Simulation summary

ordered Cd₀.₅Hg₀.₅Te (P4̄m2, no. 115) by r2SCAN meta-GGA (remark: doubtful: it includes the strain energy of another functional's geometry) → mixing enthalpy with respect to F4̄3m HgTe and F4̄3m CdTe 4.368 meV per atom
CdHg3Te4 (P-43m) by revTPSS → mixing enthalpy with respect to F4̄3m HgTe and F4̄3m CdTe 3.532 meV per atom